ZnNiPtMg in I-4m2, #119
functional: r2SCAN
DOS within ~0.2 eV of EF: 0.281 states/eV per atom
average Fermi velocity: 8.416 10⁵ m/s
direction-averaged Drude plasma frequency: 6.448 eV
unscreened plasma energy in the basal plane: 5.631 eV
Drude plasma energy ħω_p along the c axis: 7.829 eV
orientation-averaged ρλ product: 10.82 10⁻¹⁶ Ω m²

RbO2F2 in C2/m, #12
functional: HSE06
DOS within ~0.2 eV of EF: 0.525 states/eV per atom

Y3ZnN in Pmmm, #47
functional: HSE12s
DOS within ~0.2 eV of EF: 0.521 states/eV per atom

Co2TaMg in P4/mmm, #123, (001) in-plane biaxial strain of +0.8%
functional: PBEsol
DOS within ~0.2 eV of EF: 0.820 states/eV per atom
average Fermi velocity: 2.670 10⁵ m/s
degree of spin polarisation around EF: 19.60 %
highest spin magnetic moment among all atomic sites: 0.247 μ_B
energy relative to the unstrained structure: 1.754 meV per atom
average in-plane stress (tensile positive): 2.178 GPa

ordered K0.5Na0.5InSi in P4mm, #99
functional: HSEsol
DOS within ~0.2 eV of EF: 0.121 states/eV per atom

manganese disilicide in P4/mmm, #123
functional: WC
DOS within ~0.2 eV of EF: 0.755 states/eV per atom
average Fermi velocity: 2.443 10⁵ m/s
degree of spin polarisation around EF: -37.73 %
highest spin magnetic moment among all atomic sites: 0.383 μ_B

Ga4Cu3Ti in P4/mmm, #123
functional: PBEsol
DOS within ~0.2 eV of EF: 0.510 states/eV per atom
GH: 37.19 GPa
Hill-averaged Young's modulus: 101.5 GPa
elastic modulus C11: 187.3 GPa
elastic modulus C12: 74.49 GPa
elastic modulus C13: 113.2 GPa

Zr2CN in Pnnm, #58
functional: WC
DOS within ~0.2 eV of EF: 0.377 states/eV per atom